First-principles data

GGA-PBEsol run on antifluorite Li2S (Fm-3m), (110) surface, 8.1 Å film finished: CBM depth below vacuum = 1.82 eV
PET-OMat-S+D3(BJ) (machine-learned potential) run on TiBrCl (P4/nmm), (100) facet, film 6.9 angstroms in thickness finished: surface energy = 0.41 J/m²
GGA-PBEsol run on 3C-SiC (F-43m) finished: a = 4.356 Å, theoretical density = 3.222 g/cm³, average distance from each atom to its closest neighbor = 1.886 Å, average distance between C and its 4 nearest neighbours = 1.886 Å [experiment: a = 4.36 Å (β (cubic)), density 3.2 g/cm³ (β, powder)]
MS2 run on fcc elemental ruthenium, (111) facet, film 13.0 angstroms in thickness finished: density of states N(E) averaged over approximately E_F ± 0.2 eV = 1.234 states/eV per atom